Computed values

Task: estimate the PBE result for the (110) Pt₄Ru surface in I4/mmm, tetragonal (5.9 Å thick film).
Answer: surface energy γ 2.11 J m-2

Task: estimate the PBEsol result for a V_Al× center (site 1 of 3) in Al₃ScO₆ in R3, rhombohedral (supercell of 40 atoms).
Answer: total spin magnetic moment of the cell 3 Bohr magnetons and largest atomic spin magnetic moment 0.363 Bohr magnetons

Task: estimate the PBEsol result for ScIn3O6 in R3.
Answer: calculated VBM–CBM gap 2.14 eV

Q: What does PBEsol give for Hf3As2 in C2/m?
A: The E_form is -0.89 eV atom⁻¹.